DFT results

Cl-terminated Si(001)-(2×1), reaction GeH4(g) + Cl* → GeH3* + HCl(g) (exchange with a surface group; the two bonds swap partners) at a surface Ge atom next to Ge, 2.36 nm² supercell / r2SCAN+rVV10 / Ge-Ge bond length of the newly formed bond in the product: 2.43 Å
H-terminated Ge(111), reaction Ge2H6(g) + H* → GeH3* + GeH4(g) (exchange with a surface group; the molecule's Ge atom gives one of its own H atoms to the leaving group, and takes the surface's) at a surface Ge atom, 1.25 nm² supercell / r2SCAN+rVV10 / Ge-Ge bond length of the newly formed bond in the product: 2.42 Å / r(Ge-H), bond formed, in the product geometry: 1.53 Å